Simulation summary

| Crystal | Symmetry | Theory | States at Fermi level with spin-orbit coupling [per eV per atom] |
|---|---|---|---|
| Ni₅Pd₂Pt₅ | C2/m, no. 12 | r2SCAN | 1.13 |